Calculated properties

Within GGA-PBEsol, Sr$_4$Pd$_4$Au$_4$As$_4$Bi$_3$Sb [I4mm] is found to have a formation energy of -0.58 eV per atom. A neutral boron-site vacancy in MgB$_2$GeO$_6$ [R$\bar{3}$] (40-atom simulation cell) was studied in PBEsol+SOC, where its net spin moment of the cell equals 3 μB, its largest spin moment on one atom equals 0.683 μB and its largest orbital moment on one atom, in size equals 0.006 μB.